GFN1-xTB (tight binding) gives Cu2HgCl2Br2 (C2) an electron effective mass of 0.37 m_e. GGA-PBEsol predicts that NiZnAl (Imma) has an elastic Debye temperature of 453.7 K.